the Sc4HfRu (110) surface in P4/mmm, No. 123 (9.0 Å film) was studied in DFT (PBEsol), where its average DOS within approximately ±0.2 eV of the Fermi level equals 1.288 states/eV per atom.

Within vdW-DF3-opt1, the (10-11) surface of Rh3Al4 in R-3m (10.7 Å film) is found to have an average DOS within approximately ±0.2 eV of the Fermi level of 0.485 states/eV per atom.

MgTi2Pt2 in P4/mbm, No. 127 was studied in optB88-vdW, where its average DOS within approximately ±0.2 eV of the Fermi level equals 0.582 states/eV per atom.

the Sc4AsTe4 (010) surface in C2/m, No. 12 (8.0 Å film) was studied in r²SCAN+SOC, where its average DOS within approximately ±0.2 eV of the Fermi level equals 0.503 states/eV per atom.